Calculated properties

1. c-In₂O₃, interstitial P atom, defect charge +5, carrier-phonon scattering not included: r2SCAN + T-matrix and Boltzmann transport (remark: this method missed its lab check on dopants that give free carriers; the defect's scattering is probably a little low; rough, as an atom is too loosely held to be harmonic) threshold defect concentration (lowering the lattice thermal conductivity at 300 K by 10%) 3.3e+18 cm⁻³, threshold defect concentration (lowering the lattice thermal conductivity at 300 K by 50%) 5.2e+19 cm⁻³
2. 4H-SiC [P63mc], interstitial Co, 4H polytype, charge +1, 2 unpaired electrons, no free-carrier scattering, averaged over directions: r2SCAN + T-matrix and Boltzmann transport (remark: this method missed its lab check on dopants that give free carriers; the defect's scattering is probably a little low; leaves out scattering by the defect's spin or reorientation) threshold defect concentration (lowering the lattice thermal conductivity at 300 K by 10%) 3.5e+18 cm⁻³, threshold defect concentration (lowering the lattice thermal conductivity at 300 K by 50%) 7.2e+19 cm⁻³
3. cubic BAs [F-43m], interstitial Co, charge +1, 2 unpaired electrons, no free-carrier scattering: HSE06 (partly with r2SCAN force constants) + T-matrix and Boltzmann transport (remark: the same calculation in r2SCAN missed its lab check on dopants that give free carriers; leaves out scattering by the defect's spin or reorientation; from a small supercell, whose images affect the defect strongly) threshold defect concentration (lowering the lattice thermal conductivity at 300 K by 10%) 3.6e+17 cm⁻³, threshold defect concentration (lowering the lattice thermal conductivity at 300 K by 50%) 3.9e+18 cm⁻³